DFT results

| Formula | Space group | Case | experiment | Method | Remark | Result |
|---|---|---|---|---|---|---|
| YMnAl | - | (100) film, about 10 Å thick (on the ordered crystal's own axes), with Pb for the outermost Al | - | DFT (r2SCAN) | - | net magnetic moment μ 1.16 μ_B/atom |
| Mg1 O3 Ti1 | C2/m, no. 12 | (001) surface plane, thickness t = 6.4 Å | bulk Mg1 O3 Ti1 (geikielite, R-3): band gap 3.7 eV | DFT (r2SCAN) | - | calculated minimum vertical band gap 3.538 eV |
| theta-Al2O3 | - | (100) surface plane, thickness t = 11.6 Å | Al2O3 (phase not stated): mean surface energy 0.905 J/m² (polycrystal) | DFT-PBEsol | doubtful: it includes the strain energy of another functional's geometry | surface formation energy 0.79 J m⁻² |
| 4H-ZnS | P63mc, no. 186 | (10-10) surface plane, thickness t = 16.7 Å | ZnS (zincblende, F-43m): electron affinity 3.9 eV | PBEsol+D3 | - | electron affinity χ 3.90 eV |
| ordered Sc0.8In0.2N | C2/m, no. 12 | neutral oxygen interstitial, 30 atoms per supercell | - | DFT-PBE | - | greatest distance moved by any host atom 0.633 angstrom |
| CoCuAl2 | Cmme | (110) surface, 6.4 Å film | - | EAM (force field) | - | surface formation energy 1.33 J m⁻² |
| Cu1 Ni1 Ru2 | R-3m, no. 166 | (11-20) surface plane, thickness t = 5.2 Å | - | DFT-PBEsol | - | mean nearest-neighbour distance 2.460 angstrom; distance between the top and bottom atomic planes of the slab 3.706 angstrom; minimum nearest-neighbour distance 2.431 angstrom |
| Cd2 Hg1 S6 Zn3 | P1, no. 1 | - | - | DFT-PBE | - | electron effective mass m* 0.13 mₑ |
| S4 V1 W1 | - | two-dimensional (2D) nanosheet | - | DFT-PBEsol | - | electron work function 5.90 eV |
| Cd1 O3 Sn1 | C2/m, no. 12 | (100) surface plane, thickness t = 11.6 Å | - | DFT (r2SCAN) | doubtful: it includes the strain energy of another functional's geometry | surface formation energy 0.94 J m⁻² |
| Al1 As3 Ga2 | P3m1, no. 156 | substitutional zinc on the aluminum site (site 2 of 2), 1 in every 6 substituted | - | DFT-PBEsol | - | a-axis length 4.024 angstrom; c lattice constant 19.62 angstrom; average of the 4 shortest interatomic distances from the doping site 2.429 angstrom; change in cell volume per atom -0.298 % |
| orthorhombic MgSiN2 | Pna21, no. 33 | (100) surface plane, thickness t = 13.2 Å | - | DFT-PBEsol | - | electron affinity χ 2.58 eV |